DFT results

monoclinic Pb4TeSO10 (Cm, No. 8); r²SCAN; crystallographic density D_x: 7.092 g/cc; nearest-neighbor distance averaged over all atoms: 1.894 Å; lattice constant a: 14.11 Å; b lattice parameter: 5.778 Å; cell length c: 7.266 Å; conventional-cell β: 114.8 deg
cubic SnNi4GeS8 (F-43m, No. 216); r²SCAN; crystallographic density D_x: 4.640 g/cc; nearest-neighbor distance averaged over all atoms: 2.348 Å; lattice constant a: 9.923 Å; mean interatomic distance between germanium and its 4 nearest neighbouring atoms: 2.379 Å; mean interatomic distance between tin and its 4 nearest neighbouring atoms: 2.450 Å
SnGeTeS3 (P1); PBEsol; crystallographic density D_x: 4.079 g/cc; nearest-neighbor distance averaged over all atoms: 2.327 Å; lattice constant a: 5.712 Å; b lattice parameter: 6.012 Å; cell length c: 6.273 Å; mean interatomic distance between sulfur and its 2 nearest neighbouring atoms: 2.338 Å
Sr3CaY2O6 (Cm); r²SCAN; crystallographic density D_x: 5.228 g/cc; nearest-neighbor distance averaged over all atoms: 2.413 Å; lattice constant a: 18.38 Å; b lattice parameter: 3.487 Å; cell length c: 6.053 Å; conventional-cell β: 109.2 deg
triclinic MoNbTaS5Se (P1, No. 1); r2SCAN+D3(BJ); crystallographic density D_x: 5.849 g/cc; nearest-neighbor distance averaged over all atoms: 2.441 Å; lattice constant a: 5.713 Å; b lattice parameter: 5.714 Å; cell length c: 6.396 Å; mean interatomic distance between tantalum and its 6 nearest neighbouring atoms: 2.473 Å
K2TiBrCl5 (I4mm); HSE06; crystallographic density D_x: 2.508 g/cc; nearest-neighbor distance averaged over all atoms: 2.619 Å; lattice constant a: 7.061 Å; cell length c: 10.18 Å; mean interatomic distance between potassium and its 12 nearest neighbouring atoms: 3.557 Å
orthorhombic Au3AgK4C8 (Fmmm, No. 69); HSE06; crystallographic density D_x: 3.784 g/cc; nearest-neighbor distance averaged over all atoms: 1.932 Å; lattice constant a: 10.32 Å; b lattice parameter: 10.42 Å; cell length c: 15.52 Å; mean interatomic distance between silver and its 2 nearest neighbouring atoms: 2.008 Å
orthorhombic In2Pt3CuCe4 (Amm2, No. 38); r²SCAN; crystallographic density D_x: 10.50 g/cc; nearest-neighbor distance averaged over all atoms: 2.864 Å; lattice constant a: 3.759 Å; b lattice parameter: 11.03 Å; cell length c: 10.98 Å; mean interatomic distance between platinum and its 9 nearest neighbouring atoms: 2.981 Å